First-principles data

[DFT-r2SCAN] hexagonal Sr-Au compound SrAu5 (No. 191): N(EF) = 0.339 states/eV per atom
[DFT-PBEsol] monoclinic hafnium nickel silicide HfNiSi4 (No. 13), at 12 gigapascals: theoretical bandgap = 0.0 eV
[RPBE] cubic Ca-Pd compound CaPd (No. 221), same cell size and shape as CaHg (remark: doubtful): mean Fermi velocity ⟨vF⟩ = 6.642 10⁵ m/s
[PET-OMat-S (machine-learned potential)] rhombohedral C1 Ge1 In1 V1 (No. 160): lowest zone-centre optic mode frequency (negative when imaginary) = 61.55 cm-1